an O vacancy holding two H in amorphous In-Ga-Zn oxide (In:Ga:Zn = 10:1:1) (mean over sites) was studied in DD-PBE0 (remark: a learned potential made the glass; not checked against measurements), where its reaction energy per H of filling the vacancy from H2 gas (negative if favourable) (charge 0 when empty and 0 when filled, Fermi level at the conduction band minimum) equals 0.25 eV and its reaction energy per H of filling the vacancy from H2 gas (negative if favourable) (charge +2 when empty and 0 when filled, Fermi level at the conduction band minimum) equals 0.19 eV.